First-principles data

compound; system; method; remark; result
amorphous phase of In-Ga-Zn-O with 1:4:1 cation stoichiometry; "O atom (bonded to 1 In and 2 Ga; 3.40 Å from the defect) at interstitial H (charge +1; as a hydroxyl; nearest metals Ga at 2.4 Å, In at 2.8 Å, Ga at 2.8 Å, Ga at 3.0 Å and In at 3.1 Å)"; LAK on r2SCAN geometries; "such values missed their lab check; a learned potential made the glass"; ¹⁷O quadrupole coupling constant (C_Q) 4.91 MHz
[Zr(OH)4(H2O)2](aq) + C8H6O4(aq) = [Zr(C8H4O4)(OH)2(H2O)3](aq) + H2O; ligand, in any protonation state: phthalate; ωB97M-V/C-PCM//B3LYP-D4 with no outer waters; not checked against measurements, and ωB97M-V/SMD's mean absolute error on binding constants is 9.3 log units; decadic logarithm of Keq at 25 °C 7.4